DFT results

HSE06 gives a Ge atom occupying a Sb lattice site in Al₄Sb₃As in P4̄3m (atomically ordered alloy) (remark: not checked against measurements) a highest stable charge of 0.00 e and a lowest stable charge of -1 e.
HSE06 predicts that an Al atom occupying a Sb lattice site in stibnite (antimony trisulfide) (Wyckoff position 4c, coordinated by 5 S at an average distance of 2.70 Å) (remark: a further charge may be stable; a charge may not be stable; a lower state may be missing) has a highest stable charge of 0.00 e and a lowest stable charge of -2 e.
DD-RSH-CAM gives a Ce atom occupying a Ta lattice site in ferroelectric lithium tantalate (remark: not checked against measurements) a highest stable charge of 3 e and a lowest stable charge of -2 e.
HSE06 predicts that Au on Ti's site in anatase TiO2 in I41/amd (remark: a further charge may be stable) has a highest stable charge of 1 e and a lowest stable charge of -3 e.
DD-RSH-CAM gives K on Ga's site in Ga7AlAs8 in F-43m (an ordered alloy, on the 24g site with 4 As neighbours at a mean 2.46 Å) (remark: a further charge may be stable) a highest stable charge of 0.00 e and a lowest stable charge of -2 e.
DD-RSH-CAM predicts that K at an interstitial site in 3R-molybdenum disulfide in R3m (remark: a lower state may be missing; this method missed its lab check) has a highest stable charge of 1 e and a lowest stable charge of 0.00 e.
r²SCAN with HSE06 band edges predicts that a W atom occupying an In lattice site in InAlP₂ in P4̄m2 (remark: a charge may not be stable) has a highest stable charge of 2 e.
HSE06 predicts that F at an interstitial site in Mg₃CdTe₄ in P4̄3m (atomically ordered alloy) (remark: a lower state may be missing; this method missed its lab check) has a highest stable charge of 1 e and a lowest stable charge of -1 e.
HSE06 predicts that free-standing GaSe monolayer with Pb at the Ga site has a highest stable charge of 1 e and a lowest stable charge of -1 e.
DD-RSH-CAM gives Cr on As's site in monoclinic As2Se3 in P21/c (on the 4e site with 3 Se neighbours at a mean 2.42 Å) (remark: a further charge may be stable; this method missed its lab check) a highest stable charge of 1 e and a lowest stable charge of -1 e.
DD-RSH-CAM gives a Ga atom occupying a Mg lattice site in MgZnSe₂ in P4̄m2 (atomically ordered alloy) (remark: a lower state may be missing; a further charge may be stable; this method missed its lab check) a highest stable charge of 1 e and a lowest stable charge of -1 e.
HSE06 predicts that Re adsorbed on free-standing single-layer 2H-WS₂ has a highest stable charge of 1 e and a lowest stable charge of -1 e.